Simulation summary

| compound | space group | system | method | minimum Sn–Sb interatomic distance in charge state +1 [Å] | off-centre displacement of the Sn atom at charge +1 [Å] |
|---|---|---|---|---|---|
| tetragonal ordered Ga0.5Al0.5Sb | P-4m2 | Sn_Ga, ordered alloy | DD-RSH-CAM | 2.78 | 0.01 |